Computed values

At the r2SCAN meta-GGA level, the (111) surface of Fe7Ga [P4/mmm] shows a work function Φ of 4.1 eV.
According to r2SCAN meta-GGA, monoclinic Sc$_3$TiO$_6$ [P2$_1$/m] has a density of 4.32 g/cm³, a ΔE vs. competing phases of 115 meV per atom and a cohesion energy of 6.95 eV atom⁻¹.
According to r²SCANh, triclinic Mg$_8$Cd$_3$BeS$_{12}$ [P1] has a magnetic moment per atom of 0.0 μ_B/atom.
At the r2SCAN meta-GGA level, the (131) surface of Hf3PtN [Cmcm] shows a specific surface energy of 2.2 J m⁻².
At the r²SCAN+rVV10 level, η-Hf$_3$N$_2$ shows a bulk modulus B$_0$ of 227 GPa.
At the r2SCAN meta-GGA level, tetragonal VNi$_6$Ge [P4/mmm] shows a cell volume per atom of 11 Å^3/atom.
According to r²SCAN+U, triclinic Li$_4$Ti$_2$V$_3$O$_{10}$ [P$\bar{1}$] has a cell volume per atom of 10 Å^3/atom.
At the r²SCAN+rVV10 level, Y3AsTe2 [I4/mmm] shows a formation energy per atom of -1.7 eV atom⁻¹.
At the r2SCAN meta-GGA level, monoclinic Sm$_3$Mg$_7$Ga$_4$ [C2/m] shows a density of 4.75 g/cm³, a ΔE vs. competing phases of 20 meV per atom and a total DOS at the Fermi energy of 0.40 per eV per atom.
At the r²SCAN+rVV10, against HSE06's band edges level, Sb at the Se position (SbSe) in orthorhombic C$_2$N$_2$Se [Cmce] shows a donor ionisation energy (E$_C$ − E$_D$) of 3.97 eV, a defect acceptor level above the valence band edge of 3.18 eV, a trap depth of the deepest defect level, relative to the nearest band edge of 1.66 eV, a defect PL peak position of 2.93 eV and a classical carrier capture barrier ΔE$_b$ of 8.64 eV.
According to r2SCAN meta-GGA, cubic Ir$_2$BeAl [Fm$\bar{3}$m] has a cell volume per atom of 12 Å^3/atom.
According to r2SCAN meta-GGA, an orthorhombic CsCuSe$_4$(014) slab [P2$_1$2$_1$2$_1$] (remark: perhaps lowered by a distortion) has a specific surface energy of 0.2 J m⁻².
According to r2SCAN meta-GGA, a neutral Zr-site vacancy (VZr) in FeB-type zirconium monogermanide (μ_Zr at the Zr-rich limit) has a formation enthalpy of 3.2 eV.
At the r²SCAN+rVV10 level, orthorhombic vanadium(III) oxybromide [Pmmn] shows a calculated bandgap energy of 0.8 eV.
According to DFT (PBEsol), C15 YIr2 [Fd-3m] has a modulus of rigidity (G) of 97 GPa and a Young's modulus E of 252 GPa.
At the band alignment (HSE06, as a correction to r²SCAN+rVV10) level, the (001) surface of Sr4Zr3TiO12 [P-1] (against: InP) (remark: from the mean of two faces 1.9 eV apart; about 1.0 eV more on a face of like energy) shows a lowest carrier injection barrier from InP calculated with the HSE06 hybrid functional of 0.20 eV.
At the HSE06 with spin-orbit coupling where it matters, at 300 K level, monoclinic OsSbTe [P2$_1$/c] shows a valence-band DOS effective mass m$_d$* from HSE06 of 1.81 mₑ.
According to r²SCAN+rVV10, a monoclinic lanthanum orthoantimonate(001) slab [P2$_1$/c] has a specific surface energy of 1.1 J m⁻².
According to DD-r²SCANH with spin-orbit coupling, tetragonal MgHgCd$_2$Te$_4$ [I$\bar{4}$2m] has a calculated bandgap energy of 1.6 eV.
According to r2SCAN meta-GGA, a hexagonal UNi$_2$(10$\bar{1}$0) slab [P6$_3$/mmc] has a work function Φ of 3.3 eV.
At the r2SCAN meta-GGA level, FeCoGe4 [No. 65] shows a bulk modulus B$_0$ of 118 GPa.
According to r2SCAN meta-GGA, a tetragonal Fe$_2$Ni$_5$Ga(001) slab [P4/mmm] has a specific surface energy of 2.0 J m⁻².
At the r2SCAN meta-GGA level, orthorhombic Nd$_2$GaTe [Cmcm] shows a formation energy per atom of -1.2 eV atom⁻¹.
At the r²SCAN+rVV10 level, double perovskite Sr2AlTaO6 [Fm-3m] (remark: with most of the surface rearranged) shows an elongation of the crystal's equilibrium form of 1, an equilibrium morphology flatness of 1, a weighted surface energy of the Wulff shape of 1.70 J m⁻², an energy of formation for a particle 5 nanometres in size of -3.287 eV atom⁻¹ and a sphericity of the equilibrium crystal shape of 0.961.